First-principles data

K2As4S7 (space group C2/c) was studied in DFT (r2SCAN), where its density ρ equals 2.978 g/cm^3, its mean nearest-neighbor separation equals 2.386 Å, its cell length a equals 9.804 Å, its lattice constant b equals 7.782 Å, its unit-cell edge length c equals 17.62 Å and its cell angle beta (conventional cell) equals 92.11 deg.

Within DFT-PBE, CaAg4PSb (space group R3m) is found to have a formation energy of -0.25 eV/atom.